Simulation summary

[r2SCAN meta-GGA] GeSiTe glass (atomic ratio Ge:Si:Te = 46:22:32) (remark: a learned potential made the glass): static relative permittivity = 19.6
[r2SCAN+rVV10] C:H glass (54 at.% C and 46 at.% H, mass density 2.065 g cm⁻³) (remark: a learned potential made the glass): Young's modulus of elasticity = 201 GPa, average coordination number = 3.59, mean bond length = 1.497 Å, formation energy = 0.155 eV per atom, hydrostatic stress (compression positive) = 17 GPa
[r2SCAN meta-GGA] amorphous Si30S38Se32 (remark: a learned potential made the glass): static relative permittivity = 5.19
[r2SCAN+rVV10] GeAsSbSe glass (atomic ratio Ge:As:Sb:Se = 5:24:22:49) (remark: a learned potential made the glass): mass per unit volume = 4.919 g/cc, Young's modulus of elasticity = 19.1 GPa, average coordination number = 2.62, mean bond length = 2.548 Å, formation energy = -0.0965 eV per atom